Calculated properties

ωB97M-V/SMD//B3LYP-D4 predicts that the cleavage of the Si–Si bond in the Si cluster model Si(SiH3)F2-SiH3 by aqueous F⁻ (associative alternative to the lowest reaction path identified, at 1 M etchant with 2 more explicit waters) (remark: this method missed its lab check; rough, as a constrained structure stands in for a saddle) has a largest free energy barrier at 25 °C measured from the reactants or any preceding minimum of 60.8 kJ/mol.